Calculated properties

At the rev-vdW-DF2 level, the reaction SiH3Cl* → SiH3* + Cl* on Ni/Si-terminated NiSi(111) precovered with 6.9 Cl per nm² (1.16 nm² cell) (remark: the surface itself rearranges; the layer rearranges into a higher form than its reference, and a lower one may exist; DFT didn't follow the whole path) shows a Si-Cl distance in the transition state (breaking bond) of 2.51 Å, a magnitude of the transition state's imaginary frequency (rigid slab) of 125 cm-1, a net Bader charge on the adsorbate in the transition state of -0.17 e and a zero-point correction to the forward barrier of -0.01 eV. According to rev-vdW-DF2, the elementary step SiHCl3* → SiHCl2* + Cl* on CoSi2(111) (Si termination) with N,N'-diisopropylacetamidinate pre-adsorbed at 1.3 per nm² (1.49 nm² cell, iPr-amd: N,N'-diisopropylacetamidinate) has a Si-Cl distance in the transition state (breaking bond) of 2.35 Å, a magnitude of the transition state's imaginary frequency (rigid slab) of 98 cm-1, a net Bader charge on the adsorbate in the transition state of -0.64 e and a zero-point correction to the forward barrier of -0.05 eV. At the rev-vdW-DF2 level, the reaction SiHCl3* → SiHCl2* + Cl* on Si-terminated C54-TiSi2(111) precovered with 13.2 F per nm² (1.36 nm² cell) (remark: the surface itself rearranges; counts from the reactant's rearranged layer; the search may have missed a lower arrangement of the layer; may include a further rebuilding of the surface; the layer is metastable; further bonds break past the saddle) shows a Si-Cl distance in the transition state (breaking bond) of 3.29 Å, a magnitude of the transition state's imaginary frequency (rigid slab) of 20 cm-1, a net Bader charge on the adsorbate in the transition state of -0.41 e and a zero-point correction to the forward barrier of -0.09 eV. According to rev-vdW-DF2, chlorine transfer to the surface (SiCl4* → SiCl3* + Cl*) on Si-terminated NiSi2(111) with an initial Si adatom density of 15.6 nm⁻² (cell cross-section 1.15 nm^2) has a Si-Cl distance in the transition state (breaking bond) of 2.23 Å, a magnitude of the transition state's imaginary frequency (rigid slab) of 39 cm-1, a net Bader charge on the adsorbate in the transition state of -0.52 e and a zero-point correction to the forward barrier of -0.04 eV.